Simulation summary

DFT-r2SCAN gives a Ga atom (bonded to 4 O; 3.85 Å from the defect) at an O vacancy holding one H (charge +1; as H on metal; the missing O was bonded to 3 In and 1 Ga; nearest metals Ga at 1.9 Å, In at 2.1 Å, In at 2.3 Å, In at 2.7 Å and In at 3.6 Å) in amorphous indium gallium oxide with an atomic In:Ga ratio of 1:2 (remark: such values missed their lab check; a learned potential made the glass; the sign means little, as η is near 1) a quadrupole interaction constant C_Q of the ⁷¹Ga nucleus of -14.4 MHz and a quadrupolar asymmetry parameter η_Q of 0.91.

LAK on r2SCAN geometries gives a Ga atom (bonded to 4 O; 3.64 Å from the defect) at an O vacancy holding one H (charge +1; as H on metal; the missing O was bonded to 2 In and 1 Ga; nearest metals Ga at 1.7 Å, In at 2.2 Å, In at 2.3 Å, In at 3.6 Å and In at 3.7 Å) in amorphous In-Ga oxide (In:Ga = 1:1) (remark: such values missed their lab check; a learned potential made the glass; the sign means little, as η is near 1) a quadrupole interaction constant C_Q of the ⁷¹Ga nucleus of -19.0 MHz.